First-principles data

- Mg-Gd compound Mg3Gd in Fm-3m, (110)-oriented surface, 7.7 Å film: HSE (remark: not the ground state; doubtful: it includes the strain energy of another functional's geometry) surface energy 0.92 J/m²